orthorhombic FeScSi [Pnma]
functional: r²SCAN
density: 4.64 g/cm^3
ΔE vs. competing phases: -7 meV per atom
atomisation energy per atom: 5.06 eV per atom
N(E_F): 0.41 per eV per atom

PbLuAgS3 [Cmc21]
functional: rev-vdW-DF2
density: 7.07 g/cm^3
ΔE vs. competing phases: 39 meV per atom

monoclinic Ni3Mg5Sb [C2]
functional: r²SCAN
density: 4.58 g/cm^3
ΔE vs. competing phases: 45 meV per atom
atomisation energy per atom: 2.98 eV per atom
N(E_F): 0.32 per eV per atom

orthorhombic MgCaSiH [Pnma]
functional: r²SCAN
density: 2.27 g/cm^3
atomisation energy per atom: 2.99 eV per atom
N(E_F): 0.35 per eV per atom

tetragonal KF2 [I4/mmm]
functional: r2SCAN+rVV10
density: 2.54 g/cm^3
ΔE vs. competing phases: 31 meV per atom
atomisation energy per atom: 2.96 eV per atom

CoAl [P213]
functional: PBE
density: 5.89 g/cm^3
ΔE vs. competing phases: 168 meV per atom
atomisation energy per atom: 4.65 eV per atom
N(E_F): 0.65 per eV per atom
lab value: Co0.4989Al0.4989 (alloy, B2, Pm-3m): density 6000 kg/m³ (polycrystal)

CsMg4Bi3 [P4/mmm]
functional: PBE
density: 5.13 g/cm^3
atomisation energy per atom: 2.17 eV per atom

Sr2YTaO6 [P21/c]
functional: PBEsol
density: 6.48 g/cm^3

orthorhombic InCo2Y6 [Immm]
functional: r²SCAN
density: 5.47 g/cm^3
ΔE vs. competing phases: 5 meV per atom
atomisation energy per atom: 4.29 eV per atom
N(E_F): 0.67 per eV per atom

tetragonal Ru4MgLiSi2 [P4/mmm]
functional: r²SCAN
density: 8.12 g/cm^3
atomisation energy per atom: 5.07 eV per atom
N(E_F): 0.84 per eV per atom

monoclinic TiSiP2N6 [C2/c]
functional: r²SCAN
density: 4.10 g/cm^3
atomisation energy per atom: 5.38 eV per atom

LiAgCrF6 [C2/c]
functional: r2SCAN+U
density: 4.35 g/cm^3
ΔE vs. competing phases: -7 meV per atom

tetragonal CoKO2 [I-42d]
functional: PBEsol
density: 3.82 g/cm^3
N(E_F): 0.29 per eV per atom
lab value: CoKO2 (tetragonal, P4/nmm): density 3.65 g/cm³ (powder, directly measured, not X-ray density)

Zn2VO(PO4)2 [I4cm]
functional: r2SCAN+U
density: 3.58 g/cm^3
ΔE vs. competing phases: 5 meV per atom

double perovskite WMgBa2O6 [Fm-3m]
functional: r²SCAN
density: 7.20 g/cm^3
ΔE vs. competing phases: -54 meV per atom
atomisation energy per atom: 6.09 eV per atom

rhombohedral BiKO2 [R-3m]
functional: r2SCAN+rVV10
density: 6.78 g/cm^3
atomisation energy per atom: 3.72 eV per atom

orthorhombic CoO2H [Pnnm], no spin
functional: r2SCAN+U
density: 5.61 g/cm^3
lab value: CoO2H (R-3m): density 4.72 g/cm³

hexagonal Ru2Re3V [P-62m]
functional: r²SCAN
density: 15.91 g/cm^3
atomisation energy per atom: 6.66 eV per atom
N(E_F): 1.134 per eV per atom

triclinic PbBF10P [P1]
functional: r2SCAN+rVV10
density: 4.59 g/cm^3
ΔE vs. competing phases: 15 meV per atom
atomisation energy per atom: 4.56 eV per atom

tetragonal SnAu2Mn2Sb [P-4m2]
functional: r²SCAN
density: 9.51 g/cm^3
ΔE vs. competing phases: 1 meV per atom
atomisation energy per atom: 3.43 eV per atom
N(E_F): 0.17 per eV per atom

triclinic MgGeO6H6 [P1]
functional: r2SCAN+U+rVV10
density: 3.30 g/cm^3

monoclinic Ni6K3Ge2P4 [Cm]
functional: PBEsol
density: 4.26 g/cm^3
N(E_F): 0.32 per eV per atom

CsIr2SbAs [P4/nmm]
functional: r²SCAN
density: 9.10 g/cm^3
atomisation energy per atom: 4.54 eV per atom
N(E_F): 0.28 per eV per atom

hexagonal ScHSe [P6_3/mmc]
functional: PBE
density: 4.89 g/cm^3
ΔE vs. competing phases: 55 meV per atom
atomisation energy per atom: 4.20 eV per atom

orthorhombic PdCa2Ge2 [Immm]
functional: r²SCAN
density: 5.07 g/cm^3
ΔE vs. competing phases: 51 meV per atom
atomisation energy per atom: 3.95 eV per atom
N(E_F): 0.45 per eV per atom

tetragonal FeKF5 [P4/mmm]
functional: r2SCAN+U
density: 2.85 g/cm^3

Hf8Fe4B [Fd-3m]
functional: r²SCAN
density: 12.07 g/cm^3
ΔE vs. competing phases: 156 meV per atom
atomisation energy per atom: 5.91 eV per atom
N(E_F): 0.85 per eV per atom

tetragonal BaTl4SBr4 [I4/m]
functional: r²SCAN
density: 5.89 g/cm^3
ΔE vs. competing phases: 38 meV per atom
atomisation energy per atom: 3.12 eV per atom

orthorhombic BiBaLi [Pnma]
functional: r2SCAN+rVV10
density: 6.11 g/cm^3
ΔE vs. competing phases: -68 meV per atom
atomisation energy per atom: 3.16 eV per atom

Li4Ge [Pnma]
functional: r²SCAN
density: 2.06 g/cm^3
ΔE vs. competing phases: 24 meV per atom
atomisation energy per atom: 2.35 eV per atom
N(E_F): 0.24 per eV per atom

cubic Ir2CoFe [Fm-3m]
functional: r²SCAN
density: 15.50 g/cm^3
ΔE vs. competing phases: 125 meV per atom
atomisation energy per atom: 5.90 eV per atom
N(E_F): 0.53 per eV per atom

orthorhombic CdCsSb [Cmcm]
functional: HSEsol
density: 5.45 g/cm^3
ΔE vs. competing phases: 30 meV per atom